| crystal | symmetry | system | method | remark | result |
|---|---|---|---|---|---|
| Mg₂Ir₅GaB₂ | P4/mbm, #127 | - | mBEEF | - | average DOS within approximately ±0.4 eV of the Fermi level 0.289 states/eV per atom |
| CoPt₂Cu | R3m, #160 | - | DFT-r2SCAN | - | magnetic moment 0.59 μ_B/atom |
| Na₂BeGeSe₄ | I4̄, #82 | neutral selenium-on-sodium antisite (site 2 of 2), 32-atom host supercell, chemical potentials taken from the elemental phases | DFT-r2SCAN | doubtful | formation energy 4.17 eV |
| Sc₄RuInGa₂ | R3̄m, #166 | neutral indium-on-scandium antisite (8-fold site), 32-site supercell | DFT-r2SCAN | - | average nearest-neighbor outward relaxation at the defect site 0.022 Å; maximum atomic displacement in the host lattice 0.263 Å |
| dititanium carbide | - | (100) slab, t ≈ 10 Å, outermost Ti atoms replaced with Zr | rMS-RPBEl | - | theoretical band gap 0.00 eV |
| ordered Hg₀.₇₅Zn₀.₂₅S | - | (010) slab, ca. 8 Å thick, in the ordered crystal's own setting, outermost S sites occupied by Te | HSEsol | - | theoretical band gap 1.62 eV |
| ScAgCr₂O₈ | I4̄m2, #119 | substitutional niobium on the chromium site (site 2 of 2), 1 out of 6 | r2SCAN+rVV10 | - | total spin moment per cell 1 μB; largest single-site spin moment (m_max) 0.283 μB |
| Pt₂PdNi₉ | P4/mmm, #123 | neutral palladium vacancy, 48-atom host supercell, chemical potentials taken from the elemental phases | BEEF-vdW | doubtful: it includes the strain energy of another functional's geometry | formation energy 1.21 eV |